r2SCAN+rVV10 predicts that CsK2AgI4 in Cmcm has a mean atoms-in-molecules (AIM) basin volume for Cs of 42.4 Å^3, a mean atoms-in-molecules (AIM) basin volume for K of 22.2 Å^3, a mean atoms-in-molecules (AIM) basin volume for Ag of 25.5 Å^3 and a mean atoms-in-molecules (AIM) basin volume for I of 57.6 Å^3.
r²SCAN gives Ba2Sr5 in No. 12 a mean atoms-in-molecules (AIM) basin volume for Ba of 52.9 Å^3 and a mean atoms-in-molecules (AIM) basin volume for Sr of 60.5 Å^3.